At the r2SCAN meta-GGA level, Hf1 Re1 (Pm-3m, No. 221) (partner: sapphire(0001)) shows a W_adh with a sapphire (0001) substrate from r²SCAN of 2.99 J/m^2.